First-principles data

We ran r²SCAN on tetragonal Zr2MnAu in No. 123 and found that its hyperbolic bandwidth is 0.00 eV and its absorptive part ε2 of the interband dielectric function averaged from 800 to 2500 nm is 30. When orthorhombic TaCoIrPt in No. 47 is calculated with r²SCAN, the unscreened plasma frequency is 3.19 eV, the √⟨v_F²⟩ is 4.33 ×10⁵ m/s, the ρ0λ product is 26.6 ×10⁻¹⁶ Ω m², the lowest Drude plasma frequency is 2.17 eV, the largest intraband plasma frequency is 3.68 eV and the electrical resistivity times electron mean free path (ρ·λ) for transport along the best axis is 20.1 ×10⁻¹⁶ Ω m². We ran r²SCAN on monoclinic Ca8Zn2Ga in No. 8 and found that its formation enthalpy is -0.1 eV atom⁻¹. We ran r²SCAN on tetragonal Pd4Pt5Al4 in No. 87 and found that its number of electrons in occupied 4d states per Pd atom is 9.3, its centre of gravity of the occupied Pd 4d states with respect to the Fermi energy is -3.07 eV, its number of electrons in occupied 5d states per Pt atom is 9.1, its centre of gravity of the occupied Pt 5d states with respect to the Fermi energy is -3.63 eV, its number of electrons in occupied 3p states per Al atom is 2.1 and its centre of gravity of the occupied Al 3p states with respect to the Fermi energy is -4.54 eV.